| crystal | symmetry | system | theory | isotropic ¹³C hyperfine coupling a [MHz] | axial ¹³C hyperfine coupling b (A∥ = a + 2b) [MHz] | net spin on the atom (in its Voronoi cell) [electrons] | net s spin on the atom (in its PAW sphere) [electrons] | net p spin on the atom (in its PAW sphere) [electrons] |
|---|---|---|---|---|---|---|---|---|
| C | Fd-3m | Al on C's site next to Sn on C's site, charge 0, spin 1/2, about Cs symmetry, nucleus: C with 3 C at 1.47 to 1.53 Å and 1 Al at 1.81 Å, 2.21 Å from the atom with the most spin | HSE06 | 122 | 42.7 | 0.335 | 0.024 | 0.228 |
| 4H-SiC | - | complex of C on the Si site and Si-site vanadium, 4H polytype, charge 0, spin 1/2, on the quasi-cubic site of Si and the quasi-cubic site of Si, about C1 symmetry, nucleus: C with 4 C at 1.62 to 1.67 Å, part of the defect, 3.07 Å from the atom with the most spin | HSE06 | 21.8 | 1.68 | 0.013 | 0.003 | 0.008 |